Computed values

Task: estimate the DFT-LDA result for Ti3SSe3Te2 in P3m1 (on the lattice of Hf3SSe3Te2) (remark: doubtful: the average over energy may be far from the value at the Fermi level itself, and can even change the other way).
Answer: density of states within about 0.2 eV of the Fermi energy 0.411 states/eV per atom

Task: estimate the DFT (PBEsol) result for Au2InGa2 in P63/mmc.
Answer: density of states within about 0.2 eV of the Fermi energy 0.327 states/eV per atom

Q: What does vdW-DF2 give for TlGaSeTe in R3m?
A: The computed electronic band gap is 0.17 eV.

Q: What does hybrid DFT (HSE06) give for In3P2As in I-4m2?
A: The average volume per atom is 26.6 A^3/atom.

Task: estimate the vdW-DF result for RuCo4Ni in Amm2.
Answer: computed electronic band gap 0.00 eV

Task: estimate the DFT (r2SCAN) result for Hf5Bi2N3 in R-3m.
Answer: density of states within about 0.2 eV of the Fermi energy 0.469 states/eV per atom

Q: What does hybrid DFT (HSE06) give for NbNi2Al5 in I4/mmm?
A: The formation enthalpy is -0.60 eV atom⁻¹.

Task: estimate the MACE-MPA-0 (machine-learned potential) result for Cu2BiScSe4 in I-42m.
Answer: elastic modulus C11 49.69 GPa, elastic modulus C12 42.03 GPa, elastic modulus C13 41.33 GPa, elastic modulus C33 59.54 GPa and elastic modulus C44 -52.50 GPa

Task: estimate the DFT (r2SCAN) result for Sr2Pd4ZnGe3 in P-4m2.
Answer: volumetric mass density 7.456 g/cm3, mean nearest-neighbour distance 2.693 angstrom, lattice constant a 4.423 angstrom, lattice constant c 10.06 angstrom and first-shell ⟨d⟩ at the Ge site 2.538 angstrom

Q: What does DFT (r2SCAN) give for Rb2AgHoF6 in P4/mcc?
A: The maximum spin magnetic moment on a single atom is 3.879 Bohr magnetons.

Task: estimate the DFT (r2SCAN) result for Ba2Pt6Si in C2/m.
Answer: density of states within about 0.2 eV of the Fermi energy 0.280 states/eV per atom

Q: What does DFT-LDA give for Sc4Bi3S in Cmmm (remark: doubtful: it includes the strain energy of another functional's geometry)?
A: The formation enthalpy is -1.02 eV atom⁻¹.

Q: What does SevenNet-0+D3(BJ) (machine-learned potential) give for CuAlSiO4 in I-4?
A: The average volume per atom is 12.0 A^3/atom.

Q: What does DFT-LDA give for Sn2GeS6 in P-3m1?
A: The mh* (harmonic average over directions) is 0.592 mₑ.

Task: estimate the DFT (PBEsol) result for FeCoNi6 in Cmcm (+1% biaxial strain in the (010) plane).
Answer: net magnetization 1.05 μB/atom

Q: What does GLLB-SC give for α-tin selenide?
A: The conduction-band effective mass is 0.22 mₑ.

Q: What does DFT-LDA give for K2SeCl4I2 in I4/mmm?
A: The conduction-band effective mass is 0.27 mₑ.

Q: What does hybrid DFT (HSE06) give for In2GaP2As in I4mm (remark: doubtful: it includes the strain energy of another functional's geometry)?
A: The formation enthalpy is 0.02 eV atom⁻¹.

Q: What does DFT-LDA give for MnAu2Sn in Fm-3m?
A: The density of states within about 0.2 eV of the Fermi energy is 0.349 states/eV per atom, the mean magnitude of the group velocity on the Fermi surface is 6.965 10⁵ m/s, the near-EF spin polarization is -30.54 %, the maximum spin magnetic moment on a single atom is 3.667 Bohr magnetons, the MAE per atom (> 0 for easy axis) is 0.000 meV per atom and the volumetric magnetocrystalline anisotropy Kmc (positive for easy axis, negative for easy plane) is 0.000 MJ/m³.

Task: estimate the DFT (r2SCAN) result for In3N2Sb in P31m (+1% uniaxial strain along [0001]).
Answer: computed electronic band gap 0.00 eV

Q: What does r²SCAN+D3(BJ) give for Li2MgCuF6 in P4/mmm?
A: The volumetric mass density is 3.075 g/cm3, the mean nearest-neighbour distance is 2.087 angstrom, the lattice constant a is 3.890 angstrom, the lattice constant c is 7.697 angstrom and the average nearest-neighbor distance at the 4-coordinate Cu site is 1.941 angstrom.

Q: What does MS0 give for MoCo2Ti in I4/mmm (at 2.5 GPa)?
A: The computed electronic band gap is 0.00 eV.

Task: estimate the r²SCAN+rVV10 result for BaPbAsCl in Pmm2.
Answer: average volume per atom 32.4 A^3/atom

Task: estimate the hybrid DFT (HSE06) result for ordered Si1.5Sn0.5C in P3m1.
Answer: computed electronic band gap 0.00 eV

Q: What does DFT (r2SCAN) give for Ta8AlP3 in P422?
A: The density of states within about 0.4 eV of the Fermi energy is 0.568 states/eV per atom.

Q: What does DFT (PBEsol) give for AlO in P41212?
A: The bulk modulus is 99 GPa.

Q: What does MACE-MPA-0 (machine-learned potential) give for Nb2RuCo3 in R-3m (-1.5% biaxial strain in the (0001) plane)?
A: The average volume per atom is 13.2 A^3/atom.

Q: What does hybrid DFT (HSE06) give for MoCo in R-3m (remark: not the ground state; doubtful: it includes the strain energy of another functional's geometry)?
A: The formation enthalpy is 0.26 eV atom⁻¹.

Task: estimate the DFT (PBEsol) result for Ce2Ru2Al2C in C2/m (-1% uniaxial strain along [100]).
Answer: density of states within about 0.2 eV of the Fermi energy 1.758 states/eV per atom, near-EF spin polarization 46.40 %, maximum spin magnetic moment on a single atom 0.365 Bohr magnetons, energy difference ΔE with respect to the unstrained lattice 0.268 meV per atom and uniaxial stress σ (positive in tension) -0.629 GPa

Task: estimate the PBEsol+SOC result for yttrium hexaboride in Pm-3m (+2% uniaxial strain along [111]).
Answer: density of states within about 0.2 eV of the Fermi energy 0.122 states/eV per atom

Q: What does PBEsol+DMFT give for Ta6FeBi2 in P-62m?
A: The highest long-lived on-site d-electron moment in the paramagnetic (PM) phase is 0.186 Bohr magnetons, the max. instantaneous d moment is 1.744 Bohr magnetons and the effective mass enhancement is 1.062.

Task: estimate the DFT (r2SCAN) result for ordered MnSe0.5Te0.5 in Pmmn (on the lattice of Cd2SeTe).
Answer: reflectance R at λ = 589 nm 33.78 %, index of refraction at 589 nm 3.763, imaginary part of the refractive index at 589 nm 0.212, index of refraction at 193 nm 1.555 and imaginary part of the refractive index at 193 nm 1.714